At the MACE-MPA-0 (machine-learned potential) level, Ca2ScBiO6 (space group R-3) shows a C44 of 69.34 GPa, an isotropic Poisson ratio (VRH) of 0.283, a v_L (polycrystal) of 6.423 km/s, an isotropic aggregate V_S of 3.534 km/s and a Θ_D (elastic) of 489.7 K. According to GGA-PBEsol, CsCuBr3 (space group I4/mmm) has a C44 of 10.16 GPa, an isotropic Poisson ratio (VRH) of 0.330, a v_L (polycrystal) of 2.279 km/s, an isotropic aggregate V_S of 1.147 km/s and a Θ_D (elastic) of 124.5 K. At the MACE-MPA-0 (machine-learned potential) level, Ca2Ni6GaC (space group R-3m) shows a C44 of 53.44 GPa, an isotropic Poisson ratio (VRH) of 0.314, a v_L (polycrystal) of 5.316 km/s, an isotropic aggregate V_S of 2.771 km/s and a Θ_D (elastic) of 379.0 K. According to GGA-PBEsol, CdInAsTe (space group R3m) has a C44 of 16.31 GPa, an isotropic Poisson ratio (VRH) of 0.322, a v_L (polycrystal) of 3.562 km/s, an isotropic aggregate V_S of 1.825 km/s and a Θ_D (elastic) of 193.6 K. According to MACE-MPA-0 (machine-learned potential), Y3O2 (space group R-3m) has a C44 of 48.02 GPa, an isotropic Poisson ratio (VRH) of 0.256, a v_L (polycrystal) of 5.267 km/s, an isotropic aggregate V_S of 3.015 km/s and a Θ_D (elastic) of 381.1 K. At the MACE-MPA-0 (machine-learned potential) level, BaSrCd2 (space group R3m) (on the lattice of BaSrZn2) shows a C44 of 8.37 GPa, an isotropic Poisson ratio (VRH) of 0.372, a v_L (polycrystal) of 2.676 km/s, an isotropic aggregate V_S of 1.208 km/s and a Θ_D (elastic) of 121.2 K. According to MACE-MPA-0 (machine-learned potential), YZr2Co4Zn (space group R-3m) (remark: doubtful: it relaxed to a cell whose proportions differ from the given one's by over 8%) has a C44 of 59.53 GPa, an isotropic Poisson ratio (VRH) of 0.337, a v_L (polycrystal) of 4.844 km/s, an isotropic aggregate V_S of 2.404 km/s and a Θ_D (elastic) of 318.5 K. According to GAM, rock-salt GaP (space group Fm-3m) has a C44 of 27.31 GPa, an isotropic Poisson ratio (VRH) of 0.309, a v_L (polycrystal) of 4.831 km/s, an isotropic aggregate V_S of 2.541 km/s and a Θ_D (elastic) of 328.5 K. Measurements on GaP (F-43m) find a Poisson's ratio of 0.31 (single crystal), a longitudinal speed of sound of 6.3 km/s and a transverse speed of sound of 3.75 km/s. Measurements on GaP (cubic, F-43m) find a Debye temperature of 445 K (300 K). At the SevenNet-l3i5 (machine-learned potential) level, Nb2Ag (space group P4/nmm) shows a C44 of 49.00 GPa and an isotropic Poisson ratio (VRH) of 0.378. According to PET-OMat-S (machine-learned potential), Li8In (space group I4/mmm) (remark: doubtful: it relaxed to a cell whose proportions differ from the given one's by over 8%) has a C44 of 11.56 GPa, an isotropic Poisson ratio (VRH) of 0.332, a v_L (polycrystal) of 4.003 km/s, an isotropic aggregate V_S of 2.007 km/s and a Θ_D (elastic) of 250.5 K. At the r²SCAN level, AuGeSb (space group F-43m) shows a C44 of 12.37 GPa, an isotropic Poisson ratio (VRH) of 0.410, a v_L (polycrystal) of 3.406 km/s, an isotropic aggregate V_S of 1.330 km/s and a Θ_D (elastic) of 156.9 K. According to GGA-PBEsol, Yb2PdAuSb2 (space group P-4m2) has a C44 of 37.40 GPa, an isotropic Poisson ratio (VRH) of 0.312, a v_L (polycrystal) of 3.486 km/s, an isotropic aggregate V_S of 1.822 km/s and a Θ_D (elastic) of 210.9 K. At the GGA-PBEsol level, HfGeN2O (space group I4mm) shows a C44 of 16.93 GPa and an isotropic Poisson ratio (VRH) of 0.397. According to PET-MAD-S 1.6 (machine-learned potential), CdSnMg2Te4 (space group I-4) has a C44 of 1.73 GPa, an isotropic Poisson ratio (VRH) of 0.446, a v_L (polycrystal) of 2.963 km/s, an isotropic aggregate V_S of 0.923 km/s and a Θ_D (elastic) of 94.00 K. At the MACE-MPA-0 (machine-learned potential) level, Ca2In6Cd (space group P-3m1) shows a C44 of 6.17 GPa, an isotropic Poisson ratio (VRH) of 0.402, a v_L (polycrystal) of 2.816 km/s, an isotropic aggregate V_S of 1.139 km/s and a Θ_D (elastic) of 127.3 K. According to EAM (force field), Pd8Ag (space group I4/mmm) has a C44 of 66.66 GPa, an isotropic Poisson ratio (VRH) of 0.384, a v_L (polycrystal) of 4.539 km/s, an isotropic aggregate V_S of 1.968 km/s and a Θ_D (elastic) of 268.8 K. According to EAM (force field), NiPtCu6 (space group P4/mmm) has a C44 of 94.45 GPa, an isotropic Poisson ratio (VRH) of 0.320, a v_L (polycrystal) of 4.515 km/s, an isotropic aggregate V_S of 2.322 km/s and a Θ_D (elastic) of 342.0 K. According to GGA-PBEsol, GaBP2 (space group P3m1) has a C44 of 62.00 GPa, an isotropic Poisson ratio (VRH) of 0.232, an empirically estimated Vickers hardness of 10.80 GPa, a v_L (polycrystal) of 7.349 km/s, an isotropic aggregate V_S of 4.340 km/s and a Θ_D (elastic) of 573.3 K. According to PET-OMAD-S (machine-learned potential), Mg3Hg3S4Se2 (space group P3m1) has a C44 of 12.01 GPa, an isotropic Poisson ratio (VRH) of 0.378, a v_L (polycrystal) of 3.675 km/s, an isotropic aggregate V_S of 1.630 km/s and a Θ_D (elastic) of 187.1 K. According to SevenNet-0 (machine-learned potential), CaPb2S3 (space group P-3m1) has a C44 of 35.48 GPa, an isotropic Poisson ratio (VRH) of 0.285, a v_L (polycrystal) of 3.846 km/s, an isotropic aggregate V_S of 2.109 km/s and a Θ_D (elastic) of 236.5 K. According to SevenNet-l3i5 (machine-learned potential), ordered Cs1.5Rb0.5S (space group P-4m2) has a C44 of 2.78 GPa, an isotropic Poisson ratio (VRH) of 0.339, a v_L (polycrystal) of 2.391 km/s, an isotropic aggregate V_S of 1.181 km/s and a Θ_D (elastic) of 110.6 K. At the MACE-MPA-0 (machine-learned potential) level, Ag3In2 (space group P-3m1) shows a C44 of 13.98 GPa, an isotropic Poisson ratio (VRH) of 0.394, a v_L (polycrystal) of 2.991 km/s, an isotropic aggregate V_S of 1.250 km/s and a Θ_D (elastic) of 150.0 K. At the r²SCAN level, Ca2OsBiO6 (space group R-3) shows a C44 of 54.26 GPa, a maximum site-projected spin moment of 2.134 Bohr magnetons, an isotropic Poisson ratio (VRH) of 0.316, a v_L (polycrystal) of 5.525 km/s, an isotropic aggregate V_S of 2.863 km/s and a Θ_D (elastic) of 397.4 K. At the MACE-MPA-0 (machine-learned potential) level, FeRh2Al4 (space group I4/mmm) shows a C44 of 96.05 GPa, an isotropic Poisson ratio (VRH) of 0.261, a v_L (polycrystal) of 6.697 km/s, an isotropic aggregate V_S of 3.809 km/s and a Θ_D (elastic) of 517.6 K.